WMo3Se8 (P-6m2); rVV10; formation energy -0.56 eV per atom
ZrC (zirconium carbide) (Fm-3m), using the TaC cell parameters; LDA+SOC; DOS within ~0.2 eV of EF 0.134 states/eV per atom
AgPt2YO4 (I4/mmm); GGA-PBEsol; theoretical density 10.51 g/cm3; mean nearest-neighbor separation 2.039 Å; length of lattice vector a 4.025 Å; lattice constant c 12.69 Å; average nearest-neighbor distance at the 8-coordinate Y site 2.365 Å
L12 PtAu3; PET-OMAD-S (machine-learned potential); shear modulus (VRH average) 27.72 GPa; E_VRH 79.26 GPa; C11 211.3 GPa; C12 175.4 GPa; C44 37.15 GPa; Voigt-Reuss-Hill Poisson ratio ν_VRH 0.429